DFT results

With r2SCAN+rVV10, we obtain for a shorted capacitor of polar (Pca21) Hf0.5Zr0.5O2 (001) between O-ended IrO2(100) electrodes (8 cation planes thick, ordered alloy, rutile IrO2 strained to fit the film, abrupt single-domain model, polarization counted from cubic fluorite, with 1 O added for each outermost cation at its top interface, polarized toward the top interface) (remark: the same calculation in HSE06 missed its lab check; carriers spilled into the film in r2SCAN+rVV10, so barriers and fields reflect a pinned band edge, not the interface) an n-type Schottky barrier with polarisation pointing away from the interface of 3.74 eV, an electron SBH at the interface on the head side of the polarization vector of 5.09 eV, a hole injection barrier at the electrode from which the polarization points away of 0.92 eV and a hole barrier Φh at the interface with positive bound polarization charge of -0.43 eV.
With TASK on r2SCAN+rVV10 geometries, we obtain for a wurtzite Al0.67Sc0.33N(0001) capacitor with short-circuited Mo(110) electrodes (8 cation planes thick, ordered alloy with zigzag chains of the rarer cation, bcc Mo strained to fit the film, abrupt single-domain model, with Al in place of all the outermost cations at its top interface, polarized toward the top interface) (remark: the same calculation in HSE06 missed its lab check) an n-type Schottky barrier with polarisation pointing away from the interface of 1.26 eV, an electron SBH at the interface on the head side of the polarization vector of 1.72 eV, a hole injection barrier at the electrode from which the polarization points away of 2.65 eV and a hole barrier Φh at the interface with positive bound polarization charge of 2.19 eV.
Calculations on the TiN/ZnO/TiN stack in short circuit ((0001)-oriented wurtzite film, N-terminated (111) electrodes) (8 cation planes thick, rock-salt TiN strained to fit the film, single domain) with HSE06 band edges on the r2SCAN+rVV10 line-up (remark: this method missed its lab check; an electrode reconstructed; an interface reacted) yield an n-type Schottky barrier with polarisation pointing away from the interface of 1.18 eV, an electron SBH at the interface on the head side of the polarization vector of 0.87 eV, a hole injection barrier at the electrode from which the polarization points away of 1.37 eV and a hole barrier Φh at the interface with positive bound polarization charge of 1.69 eV.
With RPBE on r2SCAN+rVV10 geometries, we obtain for (001)-oriented polar orthorhombic Hf0.5Zr0.5O2 (space group Pca2_1) between short-circuited titanium-terminated TiN(111) electrodes (10 cation planes thick, ordered alloy, rock-salt TiN strained to fit the film, abrupt single-domain model, polarization counted from cubic fluorite) (remark: the same calculation in HSE06 missed its lab check; the film became distorted at an interface) an electron SBH at the interface on the head side of the polarization vector of 0.35 eV.